Simulation summary

* AgYBaSSe₂ (No. 63), neutral Y(Ag) center, simulation box of 36 atoms: Hartree-Fock (remark: doubtful: the cells may be in different spin or electronic states, so their differences needn't come from the stated change) calculated largest energy gap near the Fermi level 4.496 eV, calculated energy gap between occupied and unoccupied states 4.496 eV
* ilmenite-type ZnTiO3 (R-3), C substituting for O, 1 in 24: PBEsol+SOC M_tot per cell 1.999 Bohr magnetons, largest on-site spin moment 0.672 Bohr magnetons, largest absolute orbital contribution to an atom's magnetic moment 0.002 Bohr magnetons